RPBE//rev-vdW-DF2 run on Co(CO)4/CoAl(110) adsorption system (Al/Co-terminated, 2.2 CH3CH(CH2)CH3/nm² preadsorbed), A = 0.91 nm² (remark: the same calculation in rev-vdW-DF2 missed its lab check on clean surfaces; it may split as it lands) finished: adsorption energy (negative if bound) = -2.08 eV
r2SCAN+rVV10 run on Ge_2O≡Ge dangling bond near the Ge(001)/HfO2 interface, 0.4 Å into the Ge from interface 2, the lower (001) face of Ge against HfO2, total charge 0, reaction: Ge-H + H2O → Ge-OH + H2 (remark: one path at one site in one model; an end point may not be fully relaxed; may include a change elsewhere in the stack; the path dips below its start; not checked against measurements) finished: energy of the initial state relative to the neutral passivated site alone and H2O in the gas = -0.26 eV